Formula, Symmetry, Case, Functional, Remark, Result
monoclinic hafnia, -, "nitrogen–scandium defect pair (N_O–Sc_Hf), charge +1, spin 1/2, on the O site with 3 Hf at a mean 2.08 Å, about C1 symmetry", r2SCAN on HSE06 geometries, -, summed spin population Σρ(Hf) 0.01 electrons; summed spin population Σρ(N) 0.78 electrons; summed spin population Σρ(O) 0.21 electrons; summed spin population Σρ(Sc) -0.01 electrons
HfZrO4 (HZO), Pc, "lanthanum–lanthanum defect pair (La_Zr–La_Zr), polar orthorhombic phase, Hf and Zr in alternate (001) planes, charge -1, spin 1/2, about C1 symmetry", r2SCAN on HSE06 geometries, this charge is never the stable one, summed spin population Σρ(Hf) 0.00 electrons; summed spin population Σρ(La) 0.04 electrons; summed spin population Σρ(O) 0.99 electrons; summed spin population Σρ(Zr) -0.02 electrons